We ran AMSET without the carriers' screening of phonons (r2SCAN's bands fitted to HSE06's, with spin-orbit coupling) on Ag2GaBSe4 (I-4) (temperature: 600, bands: hse06, carriers: holes, doping: 19) and found that its S (AMSET, p = 10¹⁹ cm⁻³, T = 600 K) is 512 uV/K, its p-type PF_max (AMSET, 600 K) is 17.6 μW/(cm K²), its peak thermoelectric power factor (PF) for holes along the most favorable axis calculated with AMSET at 600 K is 22.6 μW/(cm K²), its p-type power factor anisotropy at 600 K (AMSET, best-axis peak over worst-axis value at the same doping) is 2.9 and its peak p-type ZT at 600 K with an assumed lattice thermal conductivity is 0.69.

When HgBeSe2 (I-42d) (temperature: 600, bands: hse06, carriers: holes, doping: 19) is calculated with AMSET without the carriers' screening of phonons (r2SCAN's bands fitted to HSE06's, without spin-orbit coupling), the S (AMSET, p = 10¹⁹ cm⁻³, T = 600 K) is 459 uV/K, the p-type PF_max (AMSET, 600 K) is 12.2 μW/(cm K²), the peak thermoelectric power factor (PF) for holes along the most favorable axis calculated with AMSET at 600 K is 12.6 μW/(cm K²), the p-type power factor anisotropy at 600 K (AMSET, best-axis peak over worst-axis value at the same doping) is 1.1 and the peak p-type ZT at 600 K with an assumed lattice thermal conductivity is 0.48.

When ordered GeSe0.25S0.75 (P-1, No. 2) is calculated with AMSET without the carriers' screening of phonons (r2SCAN's bands fitted to HSE06's, with spin-orbit coupling), the S (AMSET, p = 10¹⁹ cm⁻³, T = 600 K) is 435 uV/K, the polar optical phonon scattering rate of holes in the pure crystal at 600 K is 127.2 per ps, the Fröhlich scattering fraction for holes in the impurity-free crystal at 600 K is 89 % and the p-type conductivity at p = 10¹⁹ cm⁻³ and 600 K (AMSET) is 18 S/cm.

When Sn4TeS3 (Pm) is calculated with AMSET without the carriers' screening of phonons (r2SCAN's bands fitted to HSE06's, with spin-orbit coupling), the S (AMSET, p = 10¹⁹ cm⁻³, T = 600 K) is 324 uV/K, the polar optical phonon scattering rate of holes in the pure crystal at 600 K is 106.3 per ps, the Fröhlich scattering fraction for holes in the impurity-free crystal at 600 K is 87 % and the p-type conductivity at p = 10¹⁹ cm⁻³ and 600 K (AMSET) is 53 S/cm.